Simulation summary

YClI2 (space group C2/m); r²SCAN+D3(BJ); E_f -2.2 eV per atom
tetragonal ZnHg4Se2Te3 (space group I-4m2, tetragonal); DFT (LDA) (remark: doubtful: it includes the strain energy of another functional's geometry); E_f -0.2 eV per atom
rhombohedral BaMg2Sb2O8 (space group R-3, rhombohedral); r²SCAN+D3(BJ)-ATM; E_f -2.2 eV per atom
tetragonal Pt2AgGa (space group P4/mmm, tetragonal); LAK; E_f -0.4 eV per atom
Nb2VAlN2 (space group Imm2); hybrid DFT (HSE06) (remark: doubtful: it includes the strain energy of another functional's geometry); E_f -0.7 eV per atom
tetragonal HfMnAu4 (space group P4/mmm, tetragonal); hybrid DFT (HSE06); E_f -0.5 eV per atom
cubic silver astatide (space group F-43m, cubic); LDA+SOC; E_f 0.1 eV per atom
monoclinic K2TiF4Cl2 (space group C2/m, monoclinic); DFT (r2SCAN); E_f -3.0 eV per atom